DFT-r2SCAN predicts that Ca$_{2}$Pd$_{2}$Al in No. 15 has a shear modulus G of 31 GPa and a Young's modulus E of 80 GPa.